Task: estimate the r2SCAN+SOC result for the point defect Pd_Ga (q = 0) (site 3 of 3) in Ca₂Pd₃AuGa₄ in P-4m2, tetragonal (supercell size: 30 atoms, reference: pure elements) (remark: doubtful: it includes the strain energy of another functional's geometry).
Answer: formation energy 0.59 eV

Task: estimate the DFT (LDA) result for the point defect Ba_Ca (q = 0) (next to 4 Ba, 6 Ca and 2 Sr) in Ba₃Sr₃Ca₈ in P-1, triclinic (supercell size: 28 atoms, reference: pure elements) (remark: doubtful: it includes the strain energy of another functional's geometry).
Answer: formation energy -0.17 eV

Q: What does DFT-r2SCAN give for the point defect V_Sb (q = 0) (next to 1 Al and 3 Ga) in ordered Ga₀.₇₅Al₀.₂₅P₀.₅Sb₀.₅ in Pm, monoclinic (supercell size: 32 atoms, reference: pure elements)?
A: The formation energy is 2.77 eV.

Q: What does rVV10 give for the point defect Teᵢ (q = 0) in Mo₃ReS₆Te₂ in Pmm2, orthorhombic (supercell size: 24 atoms, reference: pure elements)?
A: The formation energy is 3.17 eV.

Task: estimate the DFT-r2SCAN result for a neutral Mn interstitial in H4MnO2Br2 in C2/m (36-atom cell, from the pure elements) (remark: not the ground state; doubtful: it includes the strain energy of another functional's geometry).
Answer: formation energy 1.21 eV

Task: estimate the r2SCAN+SOC result for a neutral Ga vacancy (10-fold site) in Mg7Ga4 in P-6m2 (33-atom cell, Mg-rich) (remark: doubtful: it includes the strain energy of another functional's geometry).
Answer: formation energy 0.60 eV

Task: estimate the optB88-vdW result for a neutral Al vacancy (next to 4 Al, 4 Ir and 4 Pt) in IrPt2Al3 in I4/mmm (24-atom cell, from the pure elements) (remark: doubtful: it includes the strain energy of another functional's geometry).
Answer: formation energy 1.47 eV

Q: What does DFT-r2SCAN give for a neutral As vacancy (site 1 of 2) in Al2AsSb in P3m1 (32-atom cell, from the pure elements)?
A: The formation energy is 4.18 eV.